We ran r²SCAN on a Zn atom (bonded to 4 O and 1 H; to 4 O without the defect; 1.94 Å from the defect) at an O vacancy holding one H (charge -1; as H on metal; the missing O was bonded to 1 In, 2 Ga and 1 Zn; nearest metals Zn at 1.6 Å, In at 2.0 Å, Ga at 2.3 Å, In at 3.2 Å and Ga at 3.4 Å) in low-density amorphous structure of InGaZnO₄ at 5.24 grams per cubic centimetre (remark: not checked against measurements; a learned potential made the glass; it may ionize in a larger cell; metals trap two of the electrons, and in HSE06 such forms are almost never as stable as charge +1; without the cell's charged background, about 0.2 eV higher per unit of positive charge; with the core hole its sign may differ) and found that its initial-state Zn 1s core-level binding energy shift relative to the Zn average in the defect-free film is -0.10 eV and its defect-induced initial-state shift in the Zn 1s binding energy of the same atom is -0.37 eV.